Crystal	Space group	System	Functional	Remark	Result
AlIr	#221	vacancy-mediated W diffusion, on the Ir sublattice, in a pair with one Ir vacancy	r²SCAN	not checked against measurements; the ideal crystal is unstable in this method; a structure wasn't relaxed in its final electronic state; an upper bound; activation energies built on it missed their lab check	E_m (3D) 5.01 eV; peak energy of the highest impurity–vacancy exchange step, measured from the most strongly bound impurity–vacancy pair 4.30 eV
the Si vacancy on Si/Ti-terminated C54 TiSi2(100)	-	ideal cut, with a the shortest axis and c the longest	RPBE	the same calculation in r2SCAN missed its lab check on pure metals' adatoms; its lowest form is Si vacancy plus Si on Ti's site plus Ti on Si's site; a lower path may exist; may depend on the cell's size; may not be converged with the cell's size; this ideal face wouldn't be stable in equilibrium	barrier height for migration along the [0-11] direction 1.26 eV; migration barrier along [0-11] relative to the lowest metastable state on the path 0.68 eV; E‡ for migration parallel to [0-11], relative to the unreconstructed defect configuration 0.86 eV
NW	#221	interstitial Ge diffusion	PBEsol on r2SCAN geometries	not checked against measurements	E_m (3D) 4.89 eV; formation energy of the highest transition state for Ge migration, referenced to bulk Ge 7.33 eV
Pd2Si	P-62m	Cu migration by the vacancy mechanism, on Pd's site, paired with a vacancy of Pd	PBEsol on r2SCAN geometries	not checked against measurements; activation energies built on it missed their lab check	energy barrier for migration parallel to [001] 1.01 eV; upper limit on the migration energy for diffusion in all three dimensions 1.20 eV; peak energy of the highest impurity–vacancy exchange step, measured from the most strongly bound impurity–vacancy pair 0.91 eV
NV2	#162	vacancy-mediated Sb diffusion, substituting for V, as a complex with a vacant V site	PBEsol on r2SCAN geometries	not checked against measurements; activation energies built on it missed their lab check	energy barrier for migration parallel to [001] 4.27 eV; upper limit on the migration energy for diffusion in all three dimensions 4.33 eV; peak energy of the highest impurity–vacancy exchange step, measured from the most strongly bound impurity–vacancy pair 4.27 eV
Al3Nb	#139	vacancy-mediated Si diffusion, on the Al sublattice, in a pair with one Al vacancy	r²SCAN	not checked against measurements; activation energies built on it missed their lab check	in-plane migration barrier, (001) plane 1.25 eV; upper limit on the migration energy for diffusion in all three dimensions 1.45 eV; peak energy of the highest impurity–vacancy exchange step, measured from the most strongly bound impurity–vacancy pair 1.20 eV
Nb2N	P-31m	Mn migration by the interstitial mechanism	optB86b-vdW on r2SCAN geometries	not checked against measurements	in-plane migration barrier, (001) plane 0.72 eV; upper limit on the migration energy for diffusion in all three dimensions 1.27 eV; formation energy of the highest transition state for Mn migration, referenced to bulk Mn 5.06 eV; true interstitial energy above the ground-state configuration on a host lattice site 0.10 eV; interstitial migration energy E_m along a path that never takes a substitutional site 0.62 eV
MoP	#187	vacancy-mediated Be diffusion, on the P sublattice, in a pair with one P vacancy	PBEsol on r2SCAN geometries	not checked against measurements; activation energies built on it missed their lab check	in-plane migration barrier, (001) plane 2.03 eV; upper limit on the migration energy for diffusion in all three dimensions 4.78 eV; peak energy of the highest impurity–vacancy exchange step, measured from the most strongly bound impurity–vacancy pair 0.99 eV
diffusion of the pair of substitutional S and a vacancy on Si sites along the coincidence interface of tetragonal MoSi2(110) with Ti(0001)	-	4:9 coincidence cell, rotation angle 0.1°, Ti strained by 2.8% and 2.5%	r²SCAN	this method missed its lab check; an idealized interface	migration activation energy E_a,m parallel to [-111] 3.39 eV; E_m in the plane, perpendicular to [-111] 3.39 eV; minimum migration barrier over directions, relative to the bulk value 2.24 eV; migration barrier in the easiest direction minus the bulk's, plus the segregation energy -0.06 eV
diffusion of the pair of substitutional Zn and a vacancy on Al sites in bulk Al3Sc	-	-	RPBE	the same calculation in r2SCAN missed its lab check	activation barrier for migration 0.93 eV
C-type O3Sc2	-	interstitial Au diffusion, path: the lowest for long-range travel, charge +1	PBEsol	not checked against measurements	migration energy ΔE_m 1.17 eV
diffusion of the substitutional Ni–Ru-vacancy pair along the Σ3 (111)[1-10] STGB of CsCl-type RuAl	-	-	r²SCAN	not checked against measurements	migration activation energy E_a,m parallel to [1-10] 2.35 eV; migration activation energy E_a,m parallel to [11-2] 2.35 eV; minimum migration barrier over directions, relative to the bulk value 0.19 eV; migration barrier in the easiest direction minus the bulk's, plus the segregation energy -0.59 eV